Calculated properties

Compound; Symmetry; Functional; Bulk elastic modulus [GPa]
cubic Be4FeSi; F-43m, No. 216; r2SCAN; 186
Ta3Ir4Co; P4/mmm; MACE-MPA-0 (machine-learned potential); 274